Simulation summary

Compound & Symmetry & System & Functional & Remark & Result \\
\hline
gaseous AlMe2(OtBu) & - & name: (tert-butoxo)dimethylaluminium & G0W0@ωB97X-D3(BJ)//ωB97X-D3(BJ) & not checked against measurements & binding energy of occupied level 8 (counted from the highest, with levels of like energy grouped) 14.1 eV; binding energy of occupied level 9 (counted from the highest, with levels of like energy grouped) 14.1 eV; binding energy of occupied level 10 (counted from the highest, with levels of like energy grouped) 15.4 eV; binding energy of occupied level 11 (counted from the highest, with levels of like energy grouped) 16.0 eV; binding energy of occupied level 12 (counted from the highest, with levels of like energy grouped) 18.5 eV; binding energy of occupied level 13 (counted from the highest, with levels of like energy grouped) 21.8 eV \\
•N≡Si2Ga dangling bond with an added F, near the interface of Si$_3$N$_4$ on polar-face Al$_{0.25}$Ga$_{0.75}$N & - & a-Si$_3$N$_4$, 1.1 Å from interface 1 on metal-polar Al$_{0.25}$Ga$_{0.75}$N(0001) & TASK & one site in one model; one charge is only metastable; the glass itself may hold the carrier; a lower structure may be missing; the passivant doesn't stay bonded at the defect; the defect moves or rebonds away from this site; a nearby site is lower; a lower state of another sort isn't counted; the same calculation in HSE06 missed its lab check & transition level above valence band of Al0.25Ga0.75N (0/-1) 0.33 eV \\
amorphous In-Ga-Zn-O (In:Ga:Zn = 2:1:3) & - & O atom (bonded to 2 In and 1 Ga; 2.60 Å from the defect) at an O vacancy holding two H (charge +2; as one H on metal and a hydroxyl; the missing O was bonded to 3 In and 1 Zn; nearest metals In at 2.0 Å, Zn at 2.3 Å, In at 2.4 Å, In at 2.8 Å and Zn at 2.8 Å) & r2SCAN & such values missed their lab check; a learned potential made the glass & quadrupole coupling C_Q of ¹⁷O 4.39 MHz; field-gradient asymmetry η 0.37 \\
gaseous Ni(Me-amd)2 & - & name: bis(N,N'-dimethylacetamidinato)nickel & ωB97M-V//ωB97X-D3(BJ) & - & Ni 3d share of the orbital emptied by vertical ionization 68 %; N 2p share of the orbital emptied by vertical ionization 27 %; root-mean-square radius of the orbital emptied by vertical ionization 1.5 Å \\
elementary step chd* → cyclo[CH$_2$CHCHCHCHCH]* + H* on Ru(0001) with coadsorbed Cl at 5.9 per nm² & - & 1.02 nm² cell, chd: 1,3-cyclohexadiene & harmonic transition-state theory on optB88-vdW//rev-vdW-DF2 & the same calculation in rev-vdW-DF2 missed its lab check on clean surfaces' barriers & log10 of the forward rate constant in s⁻¹ (200 °C) 11.6; log10 of the forward rate constant in s⁻¹ (300 °C) 11.8; log10 of the forward rate constant in s⁻¹ (400 °C) 12.0; log10 of the backward rate constant in s⁻¹ (300 °C, per site at unit coverages) 8.2 \\
non-crystalline In-Zn oxide of metal composition In:Zn = 5:1 & - & H atom (neighbours In at 1.83 Å (which has 4 O), Zn at 2.16 Å (4 O); nearest O at 2.63 and 2.78 Å) at an O vacancy holding two H (charge 0; as two H on metals; the missing O was bonded to 3 In; nearest metals In at 2.0 Å, In at 2.1 Å, In at 2.2 Å, In at 3.3 Å and Zn at 3.3 Å) & HSE06 on r2SCAN geometries & such values missed their lab check, which had only other elements; a learned potential made the glass & quadrupole coupling C_Q of ²H 0.046 MHz; field-gradient asymmetry η 0.18 \\
non-crystalline Si$_3$N$_4$ with areal densities of 4.3 fluorine atoms/nm² and 4.3 NH groups/nm² & - & etch step (*N)2(*NH)SiF + HF(g) + H2O(g) → (*N)(*NH)SiF2 + *NH + H2O(g) (HF breaking the Si-N back bond (to *N), with H2O as the proton's relay), cleavage of the 1.80 Å bond of the Si initially coordinated by F at 1.59 Å and N at 1.69, 1.80 and 1.84 Å, cell area 1.16 nm² & r2SCAN+rVV10 & a ligand bridges two atoms, which the equation doesn't show; its edge-sharing tetrahedra may be unusually reactive; one patch of a glass that a learned potential made; one site of one small amorphous model; the surface is metastable, as it has a lower form & zero-point correction to the reaction energy (from the separated reactants to the separated products) 0.16 eV \\
bare GaAs(111)B surface in its (2×2) phase & - & reaction AsH2C(CH3)3(g) → AsHC(CH3)3* + H* (dissociative adsorption) at two atoms of one trimer (bare As and bare As), cell cross-section 1.66 nm² parallel to the surface & RPBE//r2SCAN+rVV10 & not checked against measurements & adsorption energy before reaction (negative if bound) 0.28 eV; reaction energy (from the separated reactants to the product) 0.45 eV \\
cubic Y2O3 & Ia-3 & N on O's site next to a vacancy of Y, charge -1, spin 1/2, on the Y site with 6 O at a mean 2.28 Å, about C1 symmetry, nucleus: O with 4 Y at 2.26 to 2.34 Å, 2.89 Å from the atom with the most spin & HSE06 & this charge is never the stable one & principal ¹⁷O hyperfine value (smallest in size) -3.16 MHz; principal ¹⁷O hyperfine value (middle in size) -3.20 MHz; principal ¹⁷O hyperfine value (largest in size) -14.0 MHz; core-polarization part of the isotropic ¹⁷O hyperfine coupling 2.80 MHz \\
reaction Ir(acac)(CO)2* → Ir(CO)2* + acac* on Ir(211) precovered with 1.6 acac per nm² & - & 1.82 nm² cell, acac: acetylacetonate & r2SCAN+rVV10//rev-vdW-DF2 & the same calculation in rev-vdW-DF2 missed its lab check on clean surfaces' barriers; the layer has a lower arrangement that the search missed; the barrier may be too high, as the path starts above the reactants' lowest state; the layer rearranges into a higher form than its reference, and a lower one may exist; the search may have missed a lower arrangement of the layer & energy of the transition state relative to the gas-phase reactant -3.74 eV; energy of the transition state less that on the clean surface, both relative to the gas 1.25 eV \\
baddeleyite-type HfO$_2$ & - & hydrogen-vacancy pair (H$_{i}$–v$_{O}$), O site, CN = 3 (Hf), d$_{avg}$ = 2.08 Å, M = 0 μB (q = +3), 1 μB (q = +2) & r2SCAN & one charge is never the lowest (negative U); the pair isn't bound at some charges & mass-weighted displacement ΔQ between the charge states (+3/+2) 3.64 amu^½ Å; largest displacement of an atom between the charge states (+3/+2) 0.22 Å \\
fluorinated monoclinic ZrO2(001), with 7.5 bridging F per nm², after replacing 3.7 O per nm² by 2 F each & - & removal of one surface atom as ZrF4(g), 1.07 nm² cell & r2SCAN+rVV10 & not checked against measurements; an upper bound & removal energy (at the easiest site found, with any ligands taken from the surface) 4.46 eV \\